Computed values

At the ωB97M-V/SMD//B3LYP-D4 level, the aqueous cleavage of the Si-H bond of SiH2(NH2)-H (a cluster model of hydrogen-rich nitride or polysilazane) by F⁻ (3 further explicit waters, etchant at 1 mol/L, associative path) (remark: this method missed its lab check) shows a Gibbs energy ΔG at 25 °C of the third intermediate (an adduct) referenced to infinitely separated reactants of 26.9 kJ mol⁻¹, a Gibbs free energy of the fourth transition state (Si-H bond cleavage) relative to the separated reactants at 25 °C of 63.8 kJ mol⁻¹, a ΔG(I4) relative to reactants at infinite separation, bond broken, new group on the center, 25 °C of 33.7 kJ mol⁻¹, a free energy at 25 °C of the 5th transition state, with 2 H transfers, taking the separated reactants as zero of 41.7 kJ mol⁻¹ and a ΔG of the product complex vs. separated reactants (25 °C) of -57.3 kJ mol⁻¹.
According to DD-RSH-CAM, an O-on-P substitution in Ga₃AlP₄ in No. 215 (an ordered alloy) (remark: this method missed its lab check) has an upper limit of the stable charge-state range of 1 e and a lowest stable charge state of -1 e.
At the DFT-r2SCAN level, a Ga atom (bonded to 4 O; to 5 O without the defect; 2.26 Å from the defect) at an O vacancy (charge +2; the missing O was bonded to 3 Ga; nearest metals Ga at 2.3 Å, Ga at 2.3 Å, Ga at 2.9 Å, Zn at 3.0 Å and Ga at 3.0 Å) in amorphous In-Ga-Zn-O (In:Ga:Zn = 1:4:1) (remark: such values missed their lab check; a learned potential made the glass; includes a lasting rearrangement of the glass; the sign means little, as η is near 1) shows a C_Q(⁷¹Ga) of -14.1 MHz and a η_Q of 0.97.
At the DFT-PBEsol level, the band of the Si-O stretch of OH bonded to Si (mixed with the bend of OH bonded to Si; motion of the slab's own bonds; the higher in wavenumber of 2 such; one mode per cell) at the reacting site before the step O-H* + O-SiCl3* → (O)2SiCl2* + HCl (earlier: SiCl4 binds at O-H and loses Cl as HCl) on amorphous SiO₂ slab bearing 4.1 OH per square nanometer of surface (1.5 nm² cell) (remark: such values missed their lab check in r2SCAN+rVV10; one small patch, and a learned potential made the glass) shows a harmonic frequency of 1025 cm⁻¹.
According to rev-vdW-DF2, the band of the rock of CH3 bonded to C (4 modes per cell) at the reacting site after the step Ru(dmbd)(CO)3 → Ru(dmbd)(CO)2* + CO* (dmbd = 2,3-dimethylbutadiene) on bare Mo(110) (1.1 nm² cell) (remark: not checked against measurements; the product may have lower forms) has an integrated IR absorption intensity per cell, polarised along the surface normal of 12 km/mol.
At the r2SCAN with HSE06 band edges level, interstitial Ag in CaF2 in Fm-3m (remark: a lower state may be missing; the guest may have taken a host atom's site; less sure for a partly filled d or f shell; the host's gap may be too narrow) shows a (+/-) transition level above the valence band of 7.42 eV and a (+/-) transition level below the conduction band of 2.02 eV.
According to DFT-r2SCAN, a free-standing 1.46 nm thick (110) film of OsSi in Pm-3m (7 atomic layers, 300 K, current along [001], by projection on atomic spheres) has a fraction of the ballistic conductance carried by layer 7 from the top (Os/Si) of 25.6 %.
At the transition-state theory with Eckart tunneling on ωB97M-V//ωB97X-D3(BJ) level, Ta(CH₃O)₅ + AlCl₃ → Ta(CH₃O)₄Cl + Al(CH₃O)Cl₂ (gas-phase ligand exchange) (remark: not checked against measurements; in ωB97M-V at 300 °C it's limited by collisions, so only an upper bound; overstated, as the saddle lies below the reactants; the pair may be trapped as a complex) shows a log10 of the high-pressure-limit rate constant (cm³ molecule⁻¹ s⁻¹) at 100 °C of -9.6, a log10 of the high-pressure-limit rate constant (cm³ molecule⁻¹ s⁻¹) at 200 °C of -9.6, a log10 of the high-pressure-limit rate constant (cm³ molecule⁻¹ s⁻¹) at 300 °C of -9.6 and a log10 of the high-pressure-limit rate constant (cm³ molecule⁻¹ s⁻¹) at 400 °C of -9.5.
According to DFT-PBEsol, the band of the bend of OH bonded to Ga and In (the 4th highest in wavenumber of 4 such; one mode per cell) at the reacting site before the step O-H* + WF6 → O-WF5* + HF on amorphous InGaZnO₄ slab bearing 6.9 OH per square nanometer of surface (1.2 nm² cell) (remark: not checked against measurements; one small patch, and a learned potential made the glass; less sure, as it couples to atoms that were held) has an integrated IR absorption intensity per cell, polarised along the surface normal of 17 km/mol.
According to rev-vdW-DF2, boron-assisted abstraction RuCl₂(CO)₃* + B* → RuCl(CO)₃* + BCl* on Ru(0001) precovered with 23.9 B per nm² (1.59 nm² cell) (remark: this method missed its lab check on clean surfaces' barriers; an adsorbed state may be short-lived; the barrier may be too high, as the path starts above the reactants' lowest state; the surface itself rearranges; the layer rearranges into a higher form than its reference, and a lower one may exist; the search may have missed a lower arrangement of the layer) has an E_a relative to separately adsorbed reactants of 2.10 eV.
At the rev-vdW-DF2 level, the AlH(CH₃) adsorbate on the NiAl(110) slab with mixed Al–Ni termination and a pre-existing adlayer of 7.5 CH₃ units per nm² (0.94 nm² cell) (remark: the layer rearranges into a lower form than its reference) shows a net adsorbate charge (Bader partitioning of the electron density) of 0.63 e, a ΔΦ_ads of -0.03 eV and a wavenumber of the stiffest harmonic adsorbate mode of 3026 cm⁻¹.
According to r2SCAN on r2SCAN+rVV10 geometries, an I atom (bonded to Si, and to 2 Co of the surface; one of 2 alike) of intact adsorbed SiH2I2 on bare Co(0001) (coverage 1.19 per nm²) (remark: at best metastable, as a reacted form is lower) has a ground-state QTAIM charge of I of -0.38 e, a Bader charge on I in the core-hole state, including the charge of the hole of -0.05 e and a change in adsorbate Bader electron population from the ground state to the core-hole state (overestimates electron transfer) of 0.84.
At the HSE06 on r2SCAN geometries level, an O atom (bonded to 3 Ga; 2.31 Å from the defect) at an O vacancy (charge 0; the missing O was bonded to 2 Ga and 1 Zn; nearest metals Zn at 1.5 Å, Ga at 1.9 Å, Ga at 2.4 Å, Ga at 2.9 Å and Zn at 3.2 Å) in a-GaZnO (Ga:Zn = 1:2) (remark: such values missed their lab check; a learned potential made the glass; includes a lasting rearrangement of the glass) shows a ¹⁷O quadrupolar coupling constant C_Q of 5.72 MHz.
According to HSE06 on r2SCAN geometries, substitutional Te on the Si site at the 90° Shockley partial dislocation in Si in No. 227 (Burgers vector 1/6⟨112⟩, line along ⟨110⟩, glide plane (111), core structure: glide set, with the single-period reconstruction, one defect per 15.4 Å of line) (remark: not checked against measurements) has an equilibrium charge state q at the dislocation core for E_F = E_VBM + E_g/2 of 0.00 e, a lowest-formation-energy charge state in the bulk crystal, E_F at midgap of 2 e, a charge transition level ε(+1/0) at the dislocation core, relative to the bulk VBM of 0.48 eV, a Fermi level above the bulk VBM at which the defect in the bulk changes between charge states +2 and +1 of 0.76 eV and a Fermi level above the bulk VBM at which the defect in the bulk changes between charge states +1 and 0 of 1.02 eV.
According to r2SCAN-D4//ωB97X-D3(BJ), the gas-phase DEA reaction ZrCl₃(NiPr₂) + e⁻ → ZrCl₂(NiPr₂) + Cl⁻ (remark: not checked against measurements) has a thermochemical threshold E_th(0 K) of 1.54 eV.
At the PBE0-D3(BJ) on r2SCAN+rVV10 geometries level, the reaction As-As + HCl → As-Cl + H-As of one molecule with one As-As bond in amorphous As2Se3 (at one 2.48 Å bond picked as typical, with the attacked As bonded to 2 Se and 1 As, and the leaving As to 2 Se and 1 As at angles of 97° and 102° to the bond) (remark: the same calculation in r2SCAN+rVV10 missed its lab check on reaction energies; a learned potential made the glass; the attacked bond doesn't fully break) shows a Δ_rE relative to the infinitely separated molecule and glass, negative if exoergic of 0.34 eV.
At the HISS level, In at a substitutional site adjacent to the vacancy in Ge (net spin 1 μB at charge -2 and 0 μB at charge -3) (remark: it has rearranged away from the named sites) shows a mass-weighted structural difference ΔQ = (Σ m_i ΔR_i²)^½ between charge states -2 and -3 of 0.85 amu^½ Å and a maximum ionic displacement between the -2 and -3 charge states of 0.03 Å.
At the rev-vdW-DF2 on r2SCAN+rVV10 geometries level, the reaction Ge-Se + NH3 → Ge-NH2 + H-Se of one molecule with one Ge-Se bond in GeSe in non-crystalline form (at one 2.43 Å bond picked for a low transition state, with the attacked Ge bonded to 2 Se and 2 Ge, and the leaving Se to 2 Ge at an angle of 94° to the bond) (remark: the same calculation in r2SCAN+rVV10 missed its lab check on reaction energies; a learned potential made the glass; other bonds change too) shows a Δ_rE relative to the infinitely separated molecule and glass, negative if exoergic of 0.43 eV.
According to ωB97M-V/SMD//B3LYP-D4, the aqueous Ge(OH)₃-OGe(OH)₃ + H₃PO₄ reaction (Ge–O cleavage, GeO₂ cluster model) (3 further explicit waters, etchant at 1 mol/L, an alternative to the lowest path found, associative path) (remark: this method missed its lab check) has a free energy of activation ΔG_act (25 °C, max. rise from reactants or any prior minimum) of 41.7 kJ mol⁻¹.
According to rev-vdW-DF2//r2SCAN+rVV10, the reaction Al(NH2)* + 2 F* → Al vacancy + AlF2(NH2)(g) at a top Al atom (originally bonded to 6 F) on α-AlF3(01-12) at its sixfold site (1.92 nm² cell) (remark: not checked against measurements) has an energy required for desorption of the etch product of 5.22 eV.
At the DFT-HSE06 level, a vacant O site with NH introduced, near the interface of amorphous HfO₂ on amorphous SiO₂ (1.2 Å into the amorphous HfO2 from interface 1) (remark: one site in one model; a nearby site is lower; a lower state of another sort isn't counted; a lower structure may be missing; not checked against measurements) shows a BE vs. free NH radical (mid-gap E_F in a-HfO₂, positive = bound) of 4.77 eV.
According to binary-encounter-Bethe (BEB) theory on G0W0 levels//ωB97X-D3(BJ), gaseous PS (name: phosphorus monosulfide) (remark: not checked against measurements) has an electron collisional ionisation rate coefficient in a Maxwellian plasma with kT_e = 2 eV of 4.3e-16 m³/s, an electron collisional ionisation rate coefficient in a Maxwellian plasma with kT_e = 3 eV of 2.8e-15 m³/s, an electron collisional ionisation rate coefficient in a Maxwellian plasma with kT_e = 5 eV of 1.5e-14 m³/s and an electron collisional ionisation rate coefficient in a Maxwellian plasma with kT_e = 10 eV of 6.7e-14 m³/s.
According to DFT-r2SCAN, an In atom (neighbours O at 2.11, 2.16, 2.16, 2.20, 2.20 and 2.24 Å; nearest metal In at 3.17 Å; 2.71 Å from the defect) at interstitial H (charge +1; as a hydroxyl; nearest metals In at 2.5 Å, In at 2.7 Å, In at 2.9 Å, In at 3.0 Å and In at 3.1 Å) in a-InGaO (In:Ga = 3:1) (remark: not checked against measurements; a learned potential made the glass; without the cell's charged background, about 0.2 eV higher per unit of positive charge; with the core hole its sign may differ) has an initial-state indium 1s core-electron binding energy minus its mean value in the film without defects of 0.31 eV and an In 1s binding energy shift without final-state effects, relative to the same atom in the absence of the defect of 0.47 eV.
At the r2SCAN+rVV10 level, a Si atom (in C4H13N2Si; bonded to H and 2 N, and to Si of the surface) of the adsorbed product of the step Si-H* + SiH(NMe2)3 → Si-SiH(NMe2)2* + HNMe2 on Si0.5Ge0.5(100)-(2×1), with one H on each dimer atom (coverage 0.82 per nm²) (remark: one random arrangement of the alloy; the product may have lower forms) shows a length of the Si–H bond of 1.48 Å, a length of the Si–N bond of 1.72 Å, a d(Si_ads–Si_surf) of 2.35 Å and a Δz above the uppermost heavy atom of the adsorbate-free surface of 2.3 Å.
According to DFT-r2SCAN, an H on metal at an O vacancy holding one H (charge +1) in a-InZnO (In:Zn = 1:2) (remark: such values missed their lab check, which had only other elements; a learned potential made the glass; some sites include a lasting rearrangement of the glass) has a mean absolute value of C_Q(H-2) over the 6 sites bonded to 2 Zn of 0.054 MHz and a mean absolute value of C_Q(H-2) over the 3 sites bonded to 3 Zn of 0.042 MHz.
At the harmonic transition-state theory on RPBE//rev-vdW-DF2 level, the dissociation of Ru(CH₃CH(CH₂)CH₃)F₄* into RuF₄* and CH₃CH(CH₂)CH₃* on Al/Ru-terminated RuAl(110) shows a log10 k_fwd (s⁻¹) at 200 °C of -6.6, a log10 k_fwd (s⁻¹) at 300 °C of -3.3, a log10 k_fwd (s⁻¹) at 400 °C of -1.0 and a log10 of the reverse rate constant in s⁻¹ at 300 °C, per site at unit coverages of -4.5.
According to rev-vdW-DF2, outward diffusion of O at the TiN(100) surface (1.4 O atoms/nm², from its most stable site up to 2.15 Å deep to that on the surface) (remark: not checked against measurements; a host atom moved far off its site) has an E_a (overall, without ZPE) of 0.04 eV, a ZPE correction to the activation energy of -0.01 eV and an attempt frequency at 300 °C of 5.1e+12 s⁻¹.
At the r2SCAN+rVV10//rev-vdW-DF2 level, the elementary step RhCl(PF₃)₂* → Rh(PF₃)₂* + Cl* on Cl-covered Rh(211) with 5.6 preadsorbed Cl atoms per nm² (1.78 nm² cell) (remark: the same calculation in rev-vdW-DF2 missed its lab check on clean surfaces' barriers; a bond is so stretched that an adsorbate may be little more than its pieces; an adsorbed state may be short-lived; it may split as it lands; the saddle has no imaginary mode on a rigid slab; the slab's lower magnetic state isn't used) shows an activation barrier relative to the adsorbed reactant of 0.35 eV.
At the r2SCAN on r2SCAN+rVV10 geometries level, the adsorbed product of the step O-H* + SiMe3(NMe2) → O-SiMe3* + HNMe2 on hydroxylated monoclinic ZrO2(001), with 7.5 bridging OH per nm² (coverage 0.93 per nm²) (remark: the product may have lower forms) shows an adsorbate-induced VL shift vs. the surface before adsorption of -0.15 eV.
At the HSE06 ΔSCF on r2SCAN+rVV10 geometries level, a C atom (in a molecule with no bond to the surface; bonded to H and 2 C; one of 3 alike) of intact adsorbed Ir(acac)3 on hydroxylated α-Al2O3(0001), with 15.3 bridging OH per nm² (coverage 0.73 per nm²) (remark: its lab check passed, but had no case like this) shows an E_B(C 1s) (adsorbate-free surface E_vac = 0, calibrated to one experimental line) of 288.78 eV.
According to HSE06 on HSE06+D3(BJ) geometries, an added Cl atom (bonded to 3 Mo at 2.45 to 2.46 Å; 1.5 Å into the monolayer MoS2 from the interface) at Cl on S's site with added H (charge +2; 0.6 Å into the monolayer MoS2 from the interface) in a stack of amorphous HfO2 on monolayer MoS2 (remark: one small model of the interface) has a net charge on Cl from ground-state IAO population analysis of -0.06 e.
According to DFT-r2SCAN, an O atom (bonded to 3 In and 1 Ga; 3.68 Å from the defect) at an O vacancy holding one H (charge -1; as H on metal; the missing O was bonded to 3 In and 1 Zn; nearest metals Zn at 1.7 Å, In at 1.9 Å, In at 2.0 Å, In at 2.4 Å and Ga at 3.7 Å) in amorphous In-Ga-Zn-O (In:Ga:Zn = 2:1:1) (remark: such values missed their lab check; a learned potential made the glass; it may ionize in a larger cell; metals trap two of the electrons, and in HSE06 such forms are almost never as stable as charge +1) has a ¹⁷O quadrupolar coupling constant C_Q of -1.84 MHz and a η_Q of 0.31.